formula & case & functional & remark & shortest distance from the molecule's O to the surface's W [Å] & shortest distance from the molecule's Mo to the surface's W [Å] & height of the precursor's Mo above the undisturbed layer's top heavy atom [Å] & net Bader charge of the adsorbed molecule [e] \\
\hline
bare W(110) & MoOF4 adsorbed on a full inhibitor layer of butanethiol (bound by BuSH → C4H9* + S* + ½ H2; 2.7 per nm²), 1.48 nm² cell & r²SCAN+rVV10 & the inhibitors move aside, over an unknown barrier & 2.07 & 2.50 & -2.1 & -1.87 \\